Calculated properties

BaSrSTe (R3m) was studied in optB88-vdW (remark: without LO-TO splitting), where its highest-frequency Γ mode without LO–TO splitting equals 184 cm-1. ScCuO2 (scandium copper oxide) (P-421m) was studied in MACE-MPA-0 (machine-learned potential) (remark: without LO-TO splitting), where its highest-frequency Γ mode without LO–TO splitting equals 507 cm-1.